With r2SCAN, we obtain for Co$_{2}$GaTi$_{2}$ in No. 127 a per-atom electron population of the occupied Ga(4p) states of 2.6 and a normalized first moment of the occupied Ga 4p projected density of states about E$_{F}$ of -3.20 eV.

With r2SCAN, we obtain for La2MgZn4Ga3 in P-4m2 a bulk modulus K of 72 GPa.